Computed values

Formula  Space group  Case  Theory  Electron work function [eV]
rhombohedral Ta₆MnAl₆  R3̄m  (112̄0) surface  DFT (r2SCAN)  4.41
Ti4CoN2  C2/m  (11-2) surface  r²SCAN+rVV10  3.33
hexagonal TbPt₂Cu₃  P6/mmm  (213̄1) surface  DFT (r2SCAN)  4.27
tetragonal NiRh₁₄  P4₂/mnm  (110) surface  DFT (r2SCAN)  4.88
orthorhombic Hf₄ZrN₆  Cmcm  (130) surface  DFT (r2SCAN)  2.26
Cu7Ge  Fm-3m  (110) surface  DFT (r2SCAN)  4.43
InSnTe2  R-3m  (11-26) surface  r²SCAN+rVV10  4.38
orthorhombic Sc₁₂Ni₅Al  Immm  (101) surface, spin-restricted  DFT (r2SCAN)  3.78